DFT results

When an O atom (bonded to 1 In, 1 Ga and 1 Zn at 1.84 to 2.20 Å) in reduced-density amorphous InGaZnO₄ (ρ = 5.24 g cm⁻³) (quenched, defect-free, sample ID 4) is calculated with LAK on r²SCAN geometries (remark: such values missed their lab check; a learned potential made the glass), the quadrupole coupling C_Q of ¹⁷O is 3.45 MHz.